First-principles data

When a Zn atom (neighbours O at 1.93, 1.95 and 1.98 Å; nearest metal Zn at 2.85 Å; 1.58 Å from the defect) at an O vacancy (charge +1; the missing O was bonded to 1 In and 3 Zn; nearest metals Zn at 1.6 Å, In at 2.1 Å, Zn at 2.1 Å, Zn at 2.5 Å and Zn at 3.1 Å) in amorphous In-Zn oxide (In:Zn = 1:3) is calculated with HSE06 on r2SCAN geometries (remark: not checked against measurements; a learned potential made the glass; it may ionize in a larger cell; the isotropic part lacks core polarization; this form is never the stable one in HSE06), the isotropic value of the ⁶⁷Zn hyperfine A tensor is 158 MHz, the smallest-magnitude principal component of the zinc-67 hyperfine interaction is 150 MHz, the ⁶⁷Zn hyperfine tensor eigenvalue of second-largest magnitude is 151 MHz and the ⁶⁷Zn hyperfine tensor eigenvalue of greatest magnitude is 172 MHz.

We ran DFT (r2SCAN) on an O atom (bonded to 2 In and 2 Zn; 2.95 Å from the defect) at an O vacancy (charge 0; the missing O was bonded to 2 In, 1 Ga and 1 Zn; nearest metals Ga at 1.6 Å, In at 1.8 Å, Zn at 2.3 Å, In at 2.7 Å and In at 3.5 Å) in amorphous In-Ga-Zn oxide (In:Ga:Zn = 5:1:6) (remark: such values missed their lab check; a learned potential made the glass) and found that its NQCC C_Q for ¹⁷O is 2.76 MHz and its electric field gradient asymmetry parameter is 0.59.

When a surface Al atom (bonded to 3 O, and to C of the adsorbate; 0.2 Å above the adsorbate-free surface's top heavy atom) beside intact adsorbed GaEt3 on bare (0001) surface of α-Al2O3 (surface coverage 0.73 nm⁻²) is calculated with HSE06 ΔSCF on r2SCAN+rVV10 geometries (remark: its lab check passed, but had no case like this; at best metastable, as a reacted form is lower), the E_B(Al 2p3/2) − E_B(substrate Al 2p3/2) is 0.39 eV.

When the reaction Rh(CO)* → Rh* + CO* on Si-terminated MnP-type RhSi(011) (axes b < a < c) is calculated with harmonic transition-state theory on RPBE//rev-vdW-DF2, the log10 of the forward rate coefficient in s⁻¹ at 200 °C is 1.3, the log10 of the forward rate coefficient in s⁻¹ at 300 °C is 3.3, the log10 of the forward rate coefficient in s⁻¹ at 400 °C is 4.7 and the base-10 logarithm of the per-site reverse rate constant in s⁻¹ at 300 °C and unit coverages is 11.8.

When the band of the O-H stretch of hydrogen-bonded OH bonded to Si (3 modes per cell) at the reacting site before the step O-H* + SiMe3(NMe2) → O-SiMe3* + HNMe2 on 4H-SiC(0001) passivated with one OH group per surface silicon (A_cell = 1.0 nm²) is calculated with r2SCAN+rVV10 (remark: an idealized termination), the bond length averaged over the stretching bonds is 0.971 Å, the longitudinal interatomic force constant (Cartesian IFC) of the bond is 45.4 eV/Å² and the d_HB(H···O) is 2.14 Å.

We ran hybrid DFT (HSE06) on a P dopant on a Si site (P_Si) in β-Si3N4 (P63/m) (charge -2, spin 1/2, about C1 symmetry, nucleus: Si with 4 N at 1.72 to 1.75 Å, 2.59 Å from the atom with the most spin) (remark: this charge is never the stable one; the isotropic part lacks core polarization) and found that its eigenvalue of A(²⁹Si) closest to zero is -10.5 MHz, its ²⁹Si principal hyperfine coupling constant (intermediate in magnitude) is -11.4 MHz and its largest-magnitude principal value of the ²⁹Si hyperfine tensor is -17.2 MHz.

We ran ωB97M-V//r2SCAN+rVV10 on the reaction Zr* + F* + C2H6(g) → Zr(C2H5)* + HF(g) at a top Zr atom (originally bonded to 6 F) on β-ZrF4 (-111) facet (A = 1.80 nm² per surface cell) (remark: not checked against measurements) and found that its reaction energy ΔE for taking up the ligand is 2.35 eV.

When a Si atom (bonded to 4 O at 1.57 to 1.68 Å; 0.6 Å into the amorphous SiO2 from the interface) in a stack of β-Ga2O3(010) capped with amorphous SiO2 is calculated with r2SCAN ΔSCF on HSE06 geometries (remark: atoms' shifts narrowly missed their lab check; one small model of the interface; the frozen core made Si's shifts 12% too large in test molecules), the Si 2p XPS peak shift towards higher binding energy from the average position inside the amorphous SiO2 is -0.32 eV.

When a 4-layer stack of H-MoTe2 in AbA CaC AbA BcB stacking (stacking sequence read from the bottom up, capital letters denote anions) is calculated with r2SCAN+rVV10, the a (fixed at the monolayer value) is 3.536 Å.

We ran r2SCAN+rVV10//rev-vdW-DF2 on the reaction 3/2 Rh(s) + O3(g) → 3/2 RhO2(s) (remark: not checked against measurements) and found that its electronic reaction energy ΔE_r is -6.35 eV, its free energy of reaction, ΔG_r, at 200 °C and a partial pressure of 1 bar for each gas is -5.22 eV, its free energy of reaction, ΔG_r, at 300 °C and a partial pressure of 1 bar for each gas is -5.01 eV and its free energy of reaction, ΔG_r, at 400 °C and a partial pressure of 1 bar for each gas is -4.79 eV.

When the reaction O-H* + Ru(tmm)(CO)3 → O-Ru(CO)3(tmm·H)* (Ru(tmm)(CO)3 = tricarbonyl(trimethylenemethane)ruthenium) at a full inhibitor layer of 3-hexyne (bound by hexyne + H* → C6H11*; 3.0 per nm²), less one molecule per cell, on m-ZrO2(-111) hydroxylated with 4.5 bridging OH nm⁻² (supercell area 1.33 nm², p_gas = 10 Pa) is calculated with transition-state theory on HSE06-D3(BJ)//r2SCAN+rVV10 (remark: not checked against measurements; the product can fall back, so it assumes a further step that takes 1 s; the reference layer relaxed to a lower form; with estimated vibrations), the log10(net TOF / s⁻¹) at 150 °C, without competing reactions is -11.8, the log10(net TOF / s⁻¹) at 250 °C, without competing reactions is -11.3 and the log10(net TOF / s⁻¹) at 350 °C, without competing reactions is -11.6.

When the third transition state in the aqueous cleavage of the Si-N bond of Si(NH2)2F-NHSiH3 (a cluster model of silicon nitride) by HF2⁻ with NH4⁺ (3 further explicit waters, etchant at 1 mol/L, its parts already together, associative path; at this point: Si-F forms) is calculated with ωB97M-V/SMD//B3LYP-D4, the WBI of the Si–N bond to the leaving group is 0.77, the IAO partial charge of the central Si is 1.90 e, the q_IAO(leaving N) is -1.20 e and the WBI(Si–F, forming) is 0.09.